DFT-LDA run on anatase TiO2 with 1 Al for Ti and 1 V for Ti in 16 formula units, lowest arrangement found, stress-free, space group P1, the ideal anatase cell's axes a ≤ b (remark: the same calculation in r2SCAN+rVV10 missed its lab check; the cell is polar, so this may be a frozen ferroelectric's response) finished: soft-mode frequency along a = 258 cm-1, soft-mode frequency along b = 204 cm-1, soft-mode frequency along c = 350 cm-1, soft-mode share of the ionic permittivity along a = 0.28, soft-mode share of the ionic permittivity along b = 0.10, soft-mode share of the ionic permittivity along c = 0.25
r²SCAN+rVV10 run on the coincidence interface of Ru(0001) with β-Si3N4(0001), matched at 25:3 surface cells, rotated by 30°, Si3N4 strained by 2.6% and 2.6% (remark: the same calculation in r2SCAN missed its lab check; an idealized interface) finished: work of adhesion = 3.16 J/m²
RPBE//r²SCAN+rVV10 run on (010)-oriented β-Ga₂O₃ with a hydroxylated surface, 5.8 terminal and 5.8 bridge-bonded OH per nm², reaction O-H* + SnBr4 → O-SnBr3* + HBr (first ligand exchange), in-plane supercell area 1.37 nm² (remark: not checked against measurements) finished: adsorption energy before reaction (negative if bound) = 0.10 eV, reaction energy (from the separated reactants to the separated products) = 1.08 eV, reaction energy (from the separated reactants to the separated products, at the best site found) = 0.73 eV, reaction energy (from the separated reactants to the adsorbed products, before desorption) = 1.23 eV, desorption energy of the gaseous product = -0.15 eV
ωB97X-D3(BJ) (ωB97X-V for some structures) run on gas-phase reaction Ru(C2H5)Cp(CO)2 + SiH(NH2)3 → RuH(C2H5)(CO)2 + Si(NH2)3(cyclo[CHCHCHCHCH]), second reactant: a molecular model of a hydride on nitride; surface modeled: silicon nitride finished: reaction entropy at 298 K and 1 bar = 28.1 J/(mol K), zero-point contribution to the reaction enthalpy = -9.8 kJ/mol
HISS run on bixbyite indium sesquioxide (Ia-3, cubic), sulfur-on-oxygen substitution, μ_tot(q = +4) = 0 μB, μ_tot(q = +3) = 1 μB, q = +4 in a metastable atomic configuration (remark: the same atoms are lower as another defect; a lower electronic state was found; one charge is never the lowest (negative U); one vibration describes it poorly; from an extrapolated curve; such values missed their lab check) finished: Huang Rhys factor (charge +3, from the geometry of charge +4) = 120
r2SCAN meta-GGA run on polar orthorhombic (Pca21) Hf₀.₅Zr₀.₅O₂ with Ti on 6.25% of the cation sites, film constrained in plane to the (001) net of the polar phase, biaxially strained by +2%, own lowest-energy orientation, alloy modeled by one Hf₁₅Zr₁₅Ti₂O₆₄ SQS (remark: not checked against measurements) finished: energy relative to the polar Pca21 film = -12.6 meV per formula unit
r²SCAN+rVV10//rev-vdW-DF2 run on CHC(O)CHC(C)O* → CC(O)CHC(C)O* + H* on Mo(111) (remark: the same calculation in rev-vdW-DF2 missed its lab check) finished: activation barrier from the adsorbed reactant = 0.96 eV
r²SCAN-D4//ωB97X-D3(BJ) run on InCl₂⁻ + H dissociation channel of electron attachment to an isolated InHCl₂ molecule (remark: not checked against measurements) finished: thermochemical threshold energy at 0 K = -0.47 eV
PBE0-D3(BJ)//ωB97X-D3(BJ) run on gas-phase dissociative ionization e⁻ + InMe(NMe2) → InMe + NMe2⁺ + 2 e⁻ (remark: not checked against measurements; a ground state's spin is unsure; the ion is taken intact, though it has a lower isomer) finished: thermochemical threshold energy at 0 K = 9.71 eV
ωB97M-V//ωB97X-D3(BJ) run on gaseous RhH(CO), name: carbonylhydridorhodium finished: change in the cation's energy on relaxing from the neutral's geometry = -0.16 eV, change in the anion's energy on relaxing from the neutral's geometry = -0.75 eV
binary-encounter-Bethe (BEB) theory on Hartree-Fock orbitals with an ωB97M-V threshold run on gaseous ZrOF, name: fluorooxozirconium (remark: not checked against measurements; Hartree-Fock's electronic state may differ from DFT's) finished: electron-impact ionization rate coefficient (Maxwellian electrons, kT = 2 eV) = 6.5e-16 m³/s, electron-impact ionization rate coefficient (Maxwellian electrons, kT = 3 eV) = 3.1e-15 m³/s, electron-impact ionization rate coefficient (Maxwellian electrons, kT = 5 eV) = 1.3e-14 m³/s, electron-impact ionization rate coefficient (Maxwellian electrons, kT = 10 eV) = 5.3e-14 m³/s
r2SCAN meta-GGA run on amorphous In-Ga-Zn-O (In:Ga:Zn = 3:1:1), O atom (bonded to 2 In and 2 Zn; 3.40 Å from the defect) at interstitial H (charge +1; as a hydroxyl; nearest metals Zn at 2.4 Å, Zn at 2.4 Å, In at 2.6 Å, Zn at 2.8 Å and Zn at 2.9 Å) (remark: such values missed their lab check; a learned potential made the glass) finished: quadrupole coupling C_Q of ¹⁷O = 4.90 MHz, field-gradient asymmetry η = 0.03
r²SCAN + Landauer transport run on 8.9° [111] asymmetric tilt grain boundary (0 1 -1)/(1 5 -6) in fcc Cu (remark: this method missed its lab check; a lower structure may exist; may depend on the cell's size; may not be converged) finished: specific resistance = 0.0533 fΩ m², mean electron reflection probability (incident from the (0 1 -1) grain) = 6.10 %, mean electron reflection probability (incident from the (1 5 -6) grain) = 5.63 %, Landauer conductance per area = 1.101 ×10¹⁵ S/m²
r²SCAN on HSE06 geometries run on β-Si3N4 (P63/m), vacancy of N, charge 0, spin 1/2, on the N site with 3 Si at a mean 1.73 Å, about Cs symmetry, nucleus: Si with 3 N at 1.73 to 1.74 Å, with the most spin finished: net spin on the atom (in its Voronoi cell) = 0.447 electrons
r2SCAN meta-GGA run on amorphous In-Ga-Zn-O (In:Ga:Zn = 3:1:2), O atom (bonded to 2 In and 1 Zn; 2.10 Å from the defect) at interstitial H (charge +1; as a hydroxyl; nearest metals Zn at 2.2 Å, Ga at 2.5 Å, In at 2.6 Å, In at 2.9 Å and In at 2.9 Å) (remark: not checked against measurements; a learned potential made the glass; without the cell's charged background, about 0.2 eV higher per unit of positive charge; with the core hole its sign may differ) finished: initial-state O 1s binding-energy shift (relative to its element's mean in the defect-free film) = -0.19 eV, initial-state O 1s binding-energy shift (relative to the same atom without the defect) = 0.24 eV
transition-state theory on r²SCAN+rVV10 run on OH-terminated amorphous SiO₂ (4.1 OH nm⁻²), reaction O-H* + Ru(dmpd)2 → O-Ru(dmpd)* + Hdmpd (Ru(dmpd)2 = bis(2,4-dimethylpentadienyl)ruthenium) at a full inhibitor layer of (dimethylamino)trimethylsilane (bound by SiMe3(NMe2) + H* → SiC3H9* + C2H7N; 2.8 per nm²), less one molecule per cell,, lateral cell area 1.45 nm², under 10 Pa of gas (remark: not checked against measurements; one patch of a glass that a learned potential made; the slab has a lower form; with estimated vibrations) finished: log10 of the net rate per site in s⁻¹, ignoring competing reactions (150 °C) = -9.3, log10 of the net rate per site in s⁻¹, ignoring competing reactions (250 °C) = -7.8, log10 of the net rate per site in s⁻¹, ignoring competing reactions (350 °C) = -6.7